Computed values

CoAl3 [P4/mmm], +1.6% biaxial strain in the (001) plane by DFT-PBEsol → density of states within about 0.2 eV of the Fermi level 0.501 states/eV per atom, mean Fermi velocity 5.303 10⁵ m/s, energy relative to the unstrained cell 4.735 meV/atom, mean in-plane stress, positive in tension 3.114 GPa
AgInSe2 [#156] by DFT-PBE → density of states within about 0.2 eV of the Fermi level 0.212 states/eV per atom
MoPt2-type VNi2, under an applied pressure of 3 GPa by TPSS → density of states within about 0.2 eV of the Fermi level 0.875 states/eV per atom, mean Fermi velocity 3.427 10⁵ m/s
HfTa2Si6 [#21], +1.6% (010) biaxial strain by SCAN → density of states within about 0.2 eV of the Fermi level 0.213 states/eV per atom